Computed values

| Formula | Symmetry | System | Method | Remark | Surface energy [J m-2] | observed |
|---|---|---|---|---|---|---|
| (010) Au$_{2}$GaSn$_{2}$ surface | Cmc2$_{1}$, no. 36 | film thickness 13.0 Å | vdW-DF-cx | doubtful: it includes the strain energy of another functional's geometry | 0.6 | - |
| (110) Pt$_{2}$Pd surface | I4/mmm, no. 139 | film thickness 9.8 Å | SevenNet-0 (machine-learned potential) | - | 1.6 | - |
| (11$\bar{2}$0) HgSbP surface | P3m1, no. 156 | film thickness 9.6 Å | HSE06 | doubtful: it includes the strain energy of another functional's geometry | 0.1 | - |
| (100) ordered GaAs$_{0.8}$Sb$_{0.2}$ surface | I$\bar{4}$, no. 82 | film thickness 13.6 Å | r²SCAN | - | 1.0 | - |
| PtFeO2 | R-3m | (11-20) surface, 8.3 Å film | r²SCAN | - | 1.2 | - |
| Co5Cu2 | Immm | (100) surface, 3.7 Å film | EAM (force field) | - | 2.2 | - |
| (0001) VMo$_{4}$ surface | R$\bar{3}$m, no. 166 | film thickness 13.4 Å | mBEEF | doubtful: it includes the strain energy of another functional's geometry | 3.2 | - |
| (311) cuprite Cu$_{2}$O surface | - | film thickness 7.6 Å | HISS | doubtful: it includes the strain energy of another functional's geometry | 1.6 | - |
| (11$\bar{2}$0) NaGaSi surface | P6$_{3}$/mmc, no. 194 | film thickness 4.1 Å | HISS | doubtful: it includes the strain energy of another functional's geometry | 0.9 | - |
| Y2PtTe | R3m | (11-20) surface, 12.4 Å film | HSEsol | doubtful: it includes the strain energy of another functional's geometry | 1.1 | - |
| MgPbS2 | C2/m | (100) surface, 5.6 Å film | r²SCAN | - | 0.2 | - |
| (10$\bar{1}$1) MgGeO$_{3}$ ilmenite surface | - | film thickness 8.2 Å | PBEsol | - | 1.7 | - |
| (010) ordered InP$_{0.8}$Sb$_{0.2}$ surface | Imm2, no. 44 | film thickness 10.6 Å | LDA | doubtful: it includes the strain energy of another functional's geometry | 0.8 | - |
| Ti4Nb4Ir | I4/mmm | (100) surface, 9.6 Å film | HSEsol | doubtful: it includes the strain energy of another functional's geometry | 2.1 | - |
| (101) Ti$_{3}$Cu$_{2}$Ga surface | P4/mmm, no. 123 | film thickness 10.8 Å | r²SCAN | - | 2.2 | - |
| MgHgZn2S4 | R3m | (11-20) surface, 7.8 Å film | PBEsol | - | 0.4 | - |
| (110) MgZr$_{4}$Rh$_{5}$ surface | P4/mmm, no. 123 | film thickness 9.2 Å | PBEsol | - | 1.6 | - |
| (100) Pb$_{5}$S$_{3}$SeTe surface | Imm2, no. 44 | film thickness 8.5 Å | GAM | doubtful: it includes the strain energy of another functional's geometry | 0.1 | - |
| (110) NbRh$_{2}$Al$_{3}$ surface | P4/mmm, no. 123 | film thickness 4.2 Å | r²SCAN | - | 1.9 | - |
| La2IrPd | P4/mmm | (110) surface, 10.1 Å film | PET-OMAD-S (machine-learned potential) | - | 0.7 | - |
| BaPdSbO6 | P312 | (11-20) surface, 7.9 Å film | BLYP | doubtful: it includes the strain energy of another functional's geometry | 0.9 | - |
| (110) Ga-III surface | - | film thickness 18.0 Å | r²SCAN | - | 0.6 | Ga (Cmce): mean surface energy = 0.767 J/m² (283 to 293 K) |
| Mg2C | Fm-3m | (111) surface, 18.8 Å film | BEEF-vdW | - | 0.9 | - |
| Nb6MoCr | I4/mmm | (100) surface, 4.5 Å film | SevenNet-0 (machine-learned potential) | - | 2.3 | - |